Calculated properties

At the transition-state theory on r2SCAN+rVV10 (no better than guessing on published processes) level, the initial uptake of RuO4 after the inhibitor trichloro(propyl)silane (100 Pa; a layer with a one-molecule gap in each cell wherever it stays) on bare (100)-oriented TiN relative to amorphous Si$_{3}$N$_{4}$ with surface group densities of 4.3 nm⁻² for NH$_{2}$ and 4.3 nm⁻² for NH (p$_{precursor}$ = 10 Pa) (remark: this method missed its lab check on sticking probabilities; first steps on ideal surfaces, not a film's selectivity; one patch of a glass that a learned potential made; the limits are for a further step that takes 1 s or no time; the slab has a lower form; this approach missed its lab check on selectivity; uptake on Si3N4 is rough; uptake on TiN(100) may be too high) shows a lower limit of log10(uptake rate on TiN(100) / uptake rate on Si$_{3}$N$_{4}$) at 250 °C of 6.2, a lower limit of log10(uptake rate on TiN(100) / uptake rate on Si$_{3}$N$_{4}$) at 350 °C of 5.9, an upper bound of the log10 uptake-rate ratio of TiN(100) to Si$_{3}$N$_{4}$ at 250 °C of 7.4 and an upper bound of the log10 uptake-rate ratio of TiN(100) to Si$_{3}$N$_{4}$ at 350 °C of 8.9.